Simulation summary

Q: What does r²SCAN give for Ru₄Al₉In₃ (space group P2/m)?
A: The mean distance from In to its 2 nearest neighbours is 2.607 Å and the mean distance from Al to its 2 nearest neighbours is 2.508 Å.